LAK on r2SCAN geometries predicts that an In atom (bonded to 5 O and 1 H; to 5 O without the defect; 2.15 Å from the defect) at an O vacancy with one H 3.5 Å away (charge -1; as H on metal; the missing O was bonded to 1 In, 1 Ga and 1 Zn; the metals nearest to the vacant site are Zn at 1.7 Å, In at 1.9 Å, In at 2.4 Å, Zn at 3.3 Å and In at 3.4 Å) in In-Ga-Zn oxide (amorphous, 2:1:2 metal atomic ratio) (remark: such values missed their lab check, which had only other elements; a learned potential made the glass; it may ionize in a larger cell; metals trap two of the electrons, and in HSE06 such forms are almost never as stable as charge +1) has a ¹¹⁵In NQCC (C_Q) of -227 MHz.